{"compound": "TiMoTe4", "space_group": "P-6m2", "system": "biaxial ε∥ = -3%, (0001) plane", "method": "rev-vdW-DF2", "theoretical bandgap energy [eV]": 0.00}